{"compound": "In₆Ga₂N₅As₃", "space_group": "P3m1", "system": "neutral vacant In site (site 3 of 6), 48-atom host supercell", "method": "BEEF-vdW", "density of electronic states g(E) within roughly 0.4 eV on either side of the Fermi level [states/eV per atom]": 0.242}
{"compound": "corundum-type Ti2O3", "space_group": "R-3c", "system": "Hf substituting for Ti, 1 in 16", "method": "GFN1-xTB (tight binding)", "density of electronic states g(E) within roughly 0.4 eV on either side of the Fermi level [states/eV per atom]": 1.581}
{"compound": "Hf₄InTe₈", "space_group": "R-3m", "method": "r²SCAN+rVV10", "density of electronic states g(E) within roughly 0.4 eV on either side of the Fermi level [states/eV per atom]": 0.329}
{"compound": "SrAg₃Ga₉", "space_group": "P-1", "method": "PBEsol+D3(BJ)", "density of electronic states g(E) within roughly 0.4 eV on either side of the Fermi level [states/eV per atom]": 0.341}
{"compound": "MgCuSb", "space_group": "Cmc2₁", "system": "Bi atom occupying a Sb lattice site, site fraction 1/8", "method": "DFT-PBEsol", "density of electronic states g(E) within roughly 0.4 eV on either side of the Fermi level [states/eV per atom]": 0.174}
{"compound": "La6SbTe3S2", "space_group": "C2/m", "system": "P substituting for S, 1 in 6", "method": "BEEF-vdW", "density of electronic states g(E) within roughly 0.4 eV on either side of the Fermi level [states/eV per atom]": 0.655}
{"compound": "Y₄Bi₃", "space_group": "I-43d", "method": "OFR2", "density of electronic states g(E) within roughly 0.4 eV on either side of the Fermi level [states/eV per atom]": 0.971}
{"compound": "Ti₂GaN MAX phase", "system": "Ag atom occupying a Ti lattice site, site fraction 1/16", "method": "HSE03", "density of electronic states g(E) within roughly 0.4 eV on either side of the Fermi level [states/eV per atom]": 0.315}
{"compound": "Pt₄Pd₃Ni", "space_group": "C2/m", "system": "neutral Ni-on-Pt antisite defect (next to 1 Ni, 7 Pd and 4 Pt), 32-atom host supercell", "method": "BEEF-vdW", "density of electronic states g(E) within roughly 0.4 eV on either side of the Fermi level [states/eV per atom]": 1.509, "spin polarization near the Fermi level [%]": -26.43, "net magnetic moment of the simulation cell (spin only) [μ_B]": 10.84, "maximum spin magnetic moment on a single atom [μ_B]": 0.874}
{"compound": "Fe₂GaSi", "space_group": "P4/mmm", "system": "In atom occupying a Si lattice site, site fraction 1/8", "method": "DFT-PBEsol", "density of electronic states g(E) within roughly 0.4 eV on either side of the Fermi level [states/eV per atom]": 0.888, "spin polarization near the Fermi level [%]": -17.80, "maximum spin magnetic moment on a single atom [μ_B]": 0.266}
{"compound": "Ca₂PdAu", "space_group": "Cmmm", "method": "SCAN", "density of electronic states g(E) within roughly 0.4 eV on either side of the Fermi level [states/eV per atom]": 0.432}
{"compound": "Gd₂YZn₆Al₆", "space_group": "Fmmm", "method": "DFT (r2SCAN)", "density of electronic states g(E) within roughly 0.4 eV on either side of the Fermi level [states/eV per atom]": 0.259, "spin polarization near the Fermi level [%]": -8.17, "maximum spin magnetic moment on a single atom [μ_B]": 7.192, "mixing enthalpy with respect to I4/mmm YZn₂Al₂ and I4/mmm GdZn₂Al₂ [meV atom⁻¹]": -0.022}
{"compound": "LaAg₂Si₂", "space_group": "I4/mmm", "system": "Ga atom occupying a Si lattice site, site fraction 1/10", "method": "DFT-PBEsol", "density of electronic states g(E) within roughly 0.4 eV on either side of the Fermi level [states/eV per atom]": 0.286}
{"compound": "La₅GaSe₄", "space_group": "I4/m", "method": "hybrid DFT (HSE06)", "density of electronic states g(E) within roughly 0.4 eV on either side of the Fermi level [states/eV per atom]": 0.343}
{"compound": "Sr₆Au₉Ag₃Al₁₁Cd", "space_group": "P2", "method": "HISS", "density of electronic states g(E) within roughly 0.4 eV on either side of the Fermi level [states/eV per atom]": 0.385}
{"compound": "LaCuAuGe₂", "space_group": "I-4m2", "system": "neutral La self-interstitial, 25-atom host supercell", "method": "r²SCAN+SOC", "density of electronic states g(E) within roughly 0.4 eV on either side of the Fermi level [states/eV per atom]": 0.301}
{"compound": "BaPd₂Ge", "space_group": "P6₃/mmc", "method": "AM05", "density of electronic states g(E) within roughly 0.4 eV on either side of the Fermi level [states/eV per atom]": 0.567}
{"compound": "Ba₂Pd₄AuGe₃", "space_group": "P-4m2", "system": "neutral vacant Ge site (4-fold site), 30-atom host supercell", "method": "DFT-PBEsol", "density of electronic states g(E) within roughly 0.4 eV on either side of the Fermi level [states/eV per atom]": 0.498}
{"compound": "La₂Cu₄Ga₃Sn", "space_group": "C222", "system": "Si atom occupying a Ga lattice site (5-fold site), site fraction 1/9", "method": "N12", "density of electronic states g(E) within roughly 0.4 eV on either side of the Fermi level [states/eV per atom]": 0.533}
{"compound": "Pt₉InSn₂", "space_group": "P4/mmm", "system": "neutral vacant Sn site, 24-atom host supercell", "method": "hybrid DFT (HSE06)", "density of electronic states g(E) within roughly 0.4 eV on either side of the Fermi level [states/eV per atom]": 0.533}
{"compound": "Ti₆CN₂", "space_group": "P4₂/mnm", "method": "DFT-PBEsol", "density of electronic states g(E) within roughly 0.4 eV on either side of the Fermi level [states/eV per atom]": 0.550, "VRH shear modulus G [GPa]": 130.2, "Hill Young's modulus EH [GPa]": 324.2, "single-crystal elastic constant C11 [GPa]": 340.5, "single-crystal elastic constant C12 [GPa]": 173.0, "single-crystal elastic constant C13 [GPa]": 112.0}
{"compound": "Ba₄AgZn", "space_group": "P4/mmm", "method": "optB88-vdW", "density of electronic states g(E) within roughly 0.4 eV on either side of the Fermi level [states/eV per atom]": 1.070}
{"compound": "V₇Ru", "space_group": "Im-3m", "system": "Mn atom occupying a vanadium lattice site (next to 8 V), site fraction 1/28", "method": "DFT (r2SCAN)", "density of electronic states g(E) within roughly 0.4 eV on either side of the Fermi level [states/eV per atom]": 1.171}
{"compound": "Ca₄RhAu₃", "space_group": "R-3m", "system": "neutral Rh-on-Au antisite defect (14-fold site), 32-atom host supercell", "method": "WC", "density of electronic states g(E) within roughly 0.4 eV on either side of the Fermi level [states/eV per atom]": 0.447}